Compound; Symmetry; System; Method; Cell volume per atom [Å3/atom]
monoclinic TiMoSe₂Te₂; Pm, no. 6; pressure: 1 GPa; DFT (LDA); 22.2